First-principles data

Task: estimate the HSE06 result for the Cu–Ga complex (Cu_{i}–Ga_{Al}) in α-aluminium oxide (charge +3, spin 1, about C1 symmetry, nucleus: Cu with 6 O at 1.90 to 1.92 Å and 1 Al at 2.28 Å, part of the defect and with the most spin) (remark: transition-metal guests' couplings missed their lab check; the orbital term is left out, and may be large).
Answer: dipolar ⁶³Cu hyperfine coupling A_dip (A∥ = A_iso + 2A_dip) -8.64 MHz